Crystal & System & Method & Remark & Energy relative to fcc [meV per atom] \\
\hline
2H-gold & started as hcp & GGA-PBEsol & doubtful & 3.45 \\